First-principles data

Within r2SCAN, a (100) film of Ta$_2$WMo$_6$ intermetallic (film thickness ~12 Å, plane indexed on the ordered lattice, Ti replacing the outermost Mo atoms) is found to have a work function of 3.65 eV.

An indium atom occupying a zinc lattice site (In$_{\mathrm{Zn}}$) (site 2 of 2) in scandium zinc bismuth oxide (ScZn$_2$BiO$_6$) (space group R3, rhombohedral) (1 out of 8) was studied in HSE06 (remark: doubtful: the moment doesn't fit the electron count, so bands are partly filled on this k-mesh), where its calculated largest spacing between adjacent energy levels near the Fermi level equals 2.540 eV, its calculated energy gap between occupied and unoccupied states equals 0.000 eV, its total spin moment m$_s$ of the cell equals 0.750 μB and its max. atomic spin moment m$_s$ equals 0.056 μB.

The (10$\bar{1}$0) face of Ti$_3$MoAl$_2$ intermetallic (space group P$\bar{3}$m1, trigonal) (film 15.4 angstroms in thickness) was studied in PBEsol, where its surface formation energy equals 2.44 J m-2.

Within HSE06, a (110) film of Ba5Mg4Ga (about 9 Å thick ({110} on the underlying cubic axes)) is found to have an electronic DOS in a window of about ±0.2 eV centered on the Fermi energy of 0.840 states/eV per atom.

A niobium atom occupying a titanium lattice site (Nb$_{\mathrm{Ti}}$) in Ti$_2$RhPtGa$_2$ intermetallic (space group P$\bar{6}$m2, hexagonal) (Nb doping level: 16.7%) was studied in N12, where its electronic DOS in a window of about ±0.4 eV centered on the Fermi energy equals 0.572 states/eV per atom.

Within rev-vdW-DF2, a neutral Sb vacancy (site 2 of 2) in Bi2Sb2STe5 (space group Cm) (30-atom cell, from the pure elements) is found to have a formation enthalpy of 1.91 eV.

ScHf2Al3 (space group Imma) was studied in r2SCAN, where its calculated band-gap energy equals 0.00 eV.

Within mBEEF, an indium atom occupying an aluminum lattice site (In$_{\mathrm{Al}}$) (next to 8 Al and 4 Nb) in Ti$_2$NbAl$_5$ intermetallic (space group I4/mmm, tetragonal) (1 out of 25) is found to have an electronic DOS in a window of about ±0.4 eV centered on the Fermi energy of 0.536 states/eV per atom.